Simulation summary

MACE-MPA-0+D3(BJ) (machine-learned potential) run on BST50 [P4/mmm, #123], -1.5% biaxial (110) strain at constant perpendicular cell length finished: energy relative to the unstrained cell = 7.946 meV/atom, mean in-plane stress, positive in tension = -7.079 GPa
PET-MAD-S 1.6 (machine-learned potential) run on antiperovskite La3AlC, (001)-plane biaxial strain: -1.5% finished: energy relative to the unstrained cell = 6.084 meV/atom, mean in-plane stress, positive in tension = -2.402 GPa